DFT results

Experimentally, Na2GeS3 (P21/c) has a density of 2.51 g/cm³ (monoclinic). We ran r²SCAN on Na<sub>2</sub>GeS<sub>3</sub> (No. 14) and found that its elastic shear modulus is 12.7 GPa, its elastic modulus is 31.8 GPa, its Poisson's ratio (μ) is 0.25, its calculated density is 2.53 g/cm3, its hydrostatic bulk modulus is 20.9 GPa and its universal anisotropy index A^U is 0.44. We ran r²SCAN on Sc<sub>2</sub>AuZn<sub>2</sub> (No. 107) and found that its elastic shear modulus is 49.2 GPa, its elastic modulus is 126 GPa, its Poisson's ratio (μ) is 0.28, its calculated density is 7.78 g/cm3, its hydrostatic bulk modulus is 96.4 GPa and its universal anisotropy index A^U is 1.5. We ran r²SCAN on CoPd<sub>2</sub>Sn<sub>4</sub> (No. 166) and found that its elastic shear modulus is 33.1 GPa, its elastic modulus is 88.9 GPa, its Poisson's ratio (μ) is 0.34, its calculated density is 8.73 g/cm3, its hydrostatic bulk modulus is 91.7 GPa and its universal anisotropy index A^U is 1.1. We ran r²SCAN on Sc<sub>2</sub>AuSn (No. 11) and found that its elastic shear modulus is 39.2 GPa, its elastic modulus is 102 GPa, its Poisson's ratio (μ) is 0.30, its calculated density is 7.64 g/cm3, its hydrostatic bulk modulus is 83.7 GPa and its universal anisotropy index A^U is 1.8. When CaNi<sub>4</sub>As<sub>2</sub> (No. 136) is calculated with r²SCAN, the elastic shear modulus is 65.6 GPa, the elastic modulus is 171 GPa, the Poisson's ratio (μ) is 0.30, the calculated density is 7.22 g/cm3, the hydrostatic bulk modulus is 141 GPa and the universal anisotropy index A^U is 0.29. When Hf<sub>2</sub>AgAu (No. 99) is calculated with r²SCAN, the elastic shear modulus is 61.6 GPa, the elastic modulus is 161 GPa, the Poisson's ratio (μ) is 0.31, the calculated density is 14.3 g/cm3, the hydrostatic bulk modulus is 140 GPa and the universal anisotropy index A^U is 0.94. We ran r²SCAN on CaCoGa<sub>3</sub> (No. 12) and found that its elastic shear modulus is 44.2 GPa, its elastic modulus is 112 GPa, its Poisson's ratio (μ) is 0.27, its calculated density is 5.83 g/cm3, its hydrostatic bulk modulus is 80.4 GPa and its universal anisotropy index A^U is 0.18. We ran r2SCAN+U on NiMn<sub>3</sub>Cr<sub>2</sub>(PO<sub>4</sub>)<sub>6</sub> (No. 1) and found that its elastic shear modulus is 51.7 GPa, its elastic modulus is 139 GPa, its Poisson's ratio (μ) is 0.35, its calculated density is 3.59 g/cm3, its hydrostatic bulk modulus is 149 GPa and its universal anisotropy index A^U is 0.45. When ScMn<sub>6</sub>Al<sub>6</sub> (No. 44) is calculated with r²SCAN, the elastic shear modulus is 79.2 GPa, the elastic modulus is 184 GPa, the Poisson's ratio (μ) is 0.16, the calculated density is 4.54 g/cm3, the hydrostatic bulk modulus is 91.1 GPa and the universal anisotropy index A^U is 0.14. When CrAlSi (No. 43) is calculated with r²SCAN, the elastic shear modulus is 115 GPa, the elastic modulus is 281 GPa, the Poisson's ratio (μ) is 0.22, the calculated density is 4.66 g/cm3, the hydrostatic bulk modulus is 165 GPa and the universal anisotropy index A^U is 0.33. We ran r²SCAN on PuNi3-type GdFe<sub>3</sub> and found that its elastic shear modulus is 52.1 GPa, its elastic modulus is 134 GPa, its Poisson's ratio (μ) is 0.28, its calculated density is 8.45 g/cm3, its hydrostatic bulk modulus is 103 GPa and its universal anisotropy index A^U is 0.13. When Y<sub>5</sub>Ge<sub>2</sub>Sb<sub>2</sub> (No. 64) is calculated with r2SCAN+rVV10, the elastic shear modulus is 38.3 GPa, the elastic modulus is 96.9 GPa, the Poisson's ratio (μ) is 0.27, the calculated density is 5.86 g/cm3, the hydrostatic bulk modulus is 68.4 GPa and the universal anisotropy index A^U is 0.84. We ran r²SCAN on α-Mg<sub>4</sub>B<sub>2</sub>S<sub>6</sub>O<sub>25</sub> and found that its elastic shear modulus is 47.8 GPa, its elastic modulus is 114 GPa, its Poisson's ratio (μ) is 0.19, its calculated density is 2.82 g/cm3, its hydrostatic bulk modulus is 61.8 GPa and its universal anisotropy index A^U is 0.20. We ran r2SCAN+rVV10 on Li<sub>2</sub>Mg[B<sub>6</sub>O<sub>7</sub>(OH)<sub>6</sub>]<sub>2</sub>·2H<sub>2</sub>O (No. 2) and found that its elastic shear modulus is 21.4 GPa, its elastic modulus is 52.8 GPa, its Poisson's ratio (μ) is 0.24, its calculated density is 2.08 g/cm3, its hydrostatic bulk modulus is 26.8 GPa and its universal anisotropy index A^U is 1.8. When Y<sub>4</sub>RuPt<sub>3</sub> (No. 123) is calculated with r²SCAN, the elastic shear modulus is 45.8 GPa, the elastic modulus is 122 GPa, the Poisson's ratio (μ) is 0.33, the calculated density is 10.5 g/cm3, the hydrostatic bulk modulus is 121 GPa and the universal anisotropy index A^U is 0.10. When Ca2Pt2Sn (Immm) is calculated with r²SCAN, the elastic shear modulus is 37.7 GPa, the elastic modulus is 98.8 GPa, the Poisson's ratio (μ) is 0.31, the calculated density is 8.66 g/cm3, the hydrostatic bulk modulus is 82.4 GPa and the universal anisotropy index A^U is 0.70. When ZrNbV<sub>2</sub>Ge<sub>2</sub> (No. 99) is calculated with r²SCAN, the elastic shear modulus is 73.3 GPa, the elastic modulus is 190 GPa, the Poisson's ratio (μ) is 0.30, the calculated density is 7.39 g/cm3, the hydrostatic bulk modulus is 156 GPa and the universal anisotropy index A^U is 3.7. We ran r2SCAN+rVV10 on MnTa<sub>2</sub>Se<sub>6</sub> (No. 12) and found that its elastic shear modulus is 25.5 GPa, its elastic modulus is 62.3 GPa, its Poisson's ratio (μ) is 0.22, its calculated density is 7.49 g/cm3, its hydrostatic bulk modulus is 33.8 GPa and its universal anisotropy index A^U is 2.3. We ran r2SCAN+rVV10 on Y<sub>4</sub>PdTe<sub>2</sub>Se (No. 10) and found that its elastic shear modulus is 34.0 GPa, its elastic modulus is 87.2 GPa, its Poisson's ratio (μ) is 0.28, its calculated density is 6.20 g/cm3, its hydrostatic bulk modulus is 67.0 GPa and its universal anisotropy index A^U is 1.2. We ran r2SCAN+rVV10 on ZnIn<sub>2</sub>Te<sub>3</sub>Se (No. 1) and found that its elastic shear modulus is 17.9 GPa, its elastic modulus is 45.3 GPa, its Poisson's ratio (μ) is 0.27, its calculated density is 5.65 g/cm3, its hydrostatic bulk modulus is 32.4 GPa and its universal anisotropy index A^U is 1.1. We ran r²SCAN on Ca<sub>2</sub>ZnIn<sub>3</sub> (No. 8) and found that its elastic shear modulus is 28.5 GPa, its elastic modulus is 70.9 GPa, its Poisson's ratio (μ) is 0.25, its calculated density is 5.33 g/cm3, its hydrostatic bulk modulus is 45.7 GPa and its universal anisotropy index A^U is 0.26. When ScRh<sub>3</sub>C (No. 221) is calculated with r²SCAN, the elastic shear modulus is 94.6 GPa, the elastic modulus is 250 GPa, the Poisson's ratio (μ) is 0.32, the calculated density is 9.01 g/cm3, the hydrostatic bulk modulus is 232 GPa and the universal anisotropy index A^U is 0.07. When Rh<sub>2</sub>SiAs (No. 26) is calculated with r²SCAN, the elastic shear modulus is 94.5 GPa, the elastic modulus is 243 GPa, the Poisson's ratio (μ) is 0.29, the calculated density is 8.71 g/cm3, the hydrostatic bulk modulus is 189 GPa and the universal anisotropy index A^U is 0.17. When C<sub>8</sub>H<sub>5</sub>N<sub>4</sub>NaO<sub>4</sub> (No. 2) is calculated with r2SCAN+rVV10, the elastic shear modulus is 8.1 GPa, the elastic modulus is 21.3 GPa, the Poisson's ratio (μ) is 0.31, the calculated density is 1.65 g/cm3, the hydrostatic bulk modulus is 15.0 GPa and the universal anisotropy index A^U is 4.1. We ran r²SCAN on BaScPt2Ga2 (P-3m1) and found that its elastic shear modulus is 23.9 GPa, its elastic modulus is 65.5 GPa, its Poisson's ratio (μ) is 0.37, its calculated density is 8.99 g/cm3, its hydrostatic bulk modulus is 80.1 GPa and its universal anisotropy index A^U is 1.6. When Sc<sub>4</sub>Mg<sub>5</sub>Ag (No. 123) is calculated with r²SCAN, the elastic shear modulus is 28.6 GPa, the elastic modulus is 72.8 GPa, the Poisson's ratio (μ) is 0.27, the calculated density is 3.06 g/cm3, the hydrostatic bulk modulus is 53.9 GPa and the universal anisotropy index A^U is 4.0. We ran r²SCAN on MnFeNi<sub>4</sub> (No. 12) and found that its elastic shear modulus is 77.9 GPa, its elastic modulus is 205 GPa, its Poisson's ratio (μ) is 0.31, its calculated density is 8.48 g/cm3, its hydrostatic bulk modulus is 182 GPa and its universal anisotropy index A^U is 2.3. Experimentally, Mg2V2O7 (phase not stated) has a density of 3.1 g/cm³ (298 K). We ran r²SCAN on alpha-magnesium pyrovanadate and found that its elastic shear modulus is 56.6 GPa, its elastic modulus is 143 GPa, its Poisson's ratio (μ) is 0.27, its calculated density is 3.39 g/cm3, its hydrostatic bulk modulus is 101 GPa and its universal anisotropy index A^U is 0.09. When Nb<sub>3</sub>GaN (No. 63) is calculated with r²SCAN, the elastic shear modulus is 101 GPa, the elastic modulus is 263 GPa, the Poisson's ratio (μ) is 0.30, the calculated density is 8.29 g/cm3, the hydrostatic bulk modulus is 219 GPa and the universal anisotropy index A^U is 0.57. When double perovskite barium holmium niobate is calculated with r²SCAN, the elastic shear modulus is 88.9 GPa, the elastic modulus is 223 GPa, the Poisson's ratio (μ) is 0.26, the calculated density is 6.95 g/cm3, the hydrostatic bulk modulus is 153 GPa and the universal anisotropy index A^U is 0.22. We ran r²SCAN on La<sub>2</sub>ZnIn<sub>8</sub> (No. 123) and found that its elastic shear modulus is 22.2 GPa, its elastic modulus is 58.6 GPa, its Poisson's ratio (μ) is 0.32, its calculated density is 7.28 g/cm3, its hydrostatic bulk modulus is 53.5 GPa and its universal anisotropy index A^U is 0.08. When Mg2Pd3Zn (P4/mmm) is calculated with r²SCAN, the elastic shear modulus is 50.0 GPa, the elastic modulus is 131 GPa, the Poisson's ratio (μ) is 0.31, the calculated density is 7.95 g/cm3, the hydrostatic bulk modulus is 118 GPa and the universal anisotropy index A^U is 1.1.